{"compound": "tetragonal lithium cyanamide (101)/orthorhombic bismuth tantalate (010) junction", "method": "r2SCAN+rVV10", "W_sep [J m-2]": 0.69, "shortest interatomic distance across the interface [Å]": 1.91, "interface dipole Δ [eV]": 0.71}